DFT-r2SCAN run on monoclinic Hf (hafnium) (Cm) finished: density = 13.08 g/cc, atomization energy per atom = 6.23 eV/atom, density of states at the Fermi level = 0.96 per eV per atom; vs experiment: Hf (P63/mmc): cohesive energy = 145 kcal/mol, or 6.29 eV per atom (298 K); Hf (hexagonal, P63/mmc): density = 13.28 g/cm³ (293 K)
DFT-r2SCAN run on tetragonal Rb2CaInOF5 (I4mm) finished: density = 4.32 g/cc, energy above the convex hull of competing phases = 94 meV per atom, atomization energy per atom = 4.39 eV/atom